Computed values

Calculations on a substitutional Cu impurity at the Y site in cubic Y$_{2}$O$_{3}$ (charge 0, spin 1, on the Y site with 6 O at a mean 2.28 Å, about S6 symmetry, nucleus: Y with 6 O at 2.25 to 2.32 Å, 3.44 Å from the atom with the most spin, mean of 6 alike) with DD-PBE0 on HSE06 geometries (remark: hardly checked against measurements for such a metal; the isotropic part lacks core polarization) yield an A$_{iso}$(⁸⁹Y) of 1.13 MHz and an anisotropic ⁸⁹Y hyperfine parameter b (A∥ = a + 2b) of -0.13 MHz.